DFT results

Calculations on a Sb-for-N substitution in β-trisilicon tetranitride (charge -3, spin 1/2, on the N site with 3 Si at a mean 1.74 Å, about C1 symmetry, nucleus: Si with 4 N at 1.71 to 1.82 Å, 2.69 Å from the atom with the most spin) with DD-PBE0 on HSE06 geometries (remark: this charge is never the stable one; the isotropic part lacks core polarization) yield an isotropic ²⁹Si hyperfine parameter A<sub>iso</sub> of -7.48 MHz and a b(²⁹Si) (A∥ = a + 2b) of -4.44 MHz.
With rev-vdW-DF2 with HSE06 band edges, we obtain for interstitial Ni in zirconium oxide (ZrO<sub>2</sub>) [P4<sub>2</sub>/nmc] (with the pure elements as reservoirs) (remark: a lower state may be missing; not checked against measurements) a midgap formation energy of 2.83 eV and an energetically most favorable charge state, Fermi level halfway between VBM and CBM of 2 e.
Calculations on the gas-phase reaction [YI3]2 → 2 YI3 with PBE0-D3(BJ) (remark: not checked against measurements) yield a reaction enthalpy for dissociation at 298 K of 200.7 kJ/mol and a molar reaction entropy Δ_rS_m at 298 K and 1 bar of 180 J/(mol K).
Calculations on a loss peak (mostly the O-H stretch of weakly hydrogen-bonded OH bonded to Si) in the infrared difference spectrum (after less before, reacting groups only, field normal to the surface, 20 cm-1 line width) of the step O-H* + Ru(EtCp)(dmpd) → O-Ru(EtCp)* + Hdmpd (dmpd = 2,4-dimethylpentadienyl) on α-cristobalite SiO<sub>2</sub>(101) slab bearing 4.9 single silanols (≡Si-OH) per square nanometer of surface (1.6 nm² cell) with r2SCAN+rVV10 (remark: such values missed their lab check in r2SCAN+rVV10; the product may have lower forms) yield a harmonic normal-mode frequency of 3697 1/cm.